First-principles data

| Crystal | Symmetry | Method | net magnetization [μ_B/atom] |
|---|---|---|---|
| orthorhombic tungsten trichloride (WCl3) | Immm, orthorhombic | r2SCAN+U+rVV10 | 0.00 |
| cubic Eu2HfZrO6 | Fm-3m, cubic | GGA-PBE | 1.40 |